Within DFT (r2SCAN), Cu2LaPd10 in #69 is found to have a λ at the reflectance dip of 460 nm and a dip reflectance of 52 %.